First-principles data

gas-phase abstraction Ir(EtCp)(CO)2 + O → Ir(cyclo[C(CH2CH2)CHCHCHCH])(CO)2 + OH
functional: transition-state theory with Eckart tunneling on r2SCAN-D4//ωB97X-D3(BJ)
remark: not checked against measurements
log10 of the rate constant in cm³ molecule⁻¹ s⁻¹ (100 °C, high-pressure limit): -9.2
log10 of the rate constant in cm³ molecule⁻¹ s⁻¹ (200 °C, high-pressure limit): -9.2
log10 of the rate constant in cm³ molecule⁻¹ s⁻¹ (300 °C, high-pressure limit): -9.2
log10 of the rate constant in cm³ molecule⁻¹ s⁻¹ (400 °C, high-pressure limit): -9.1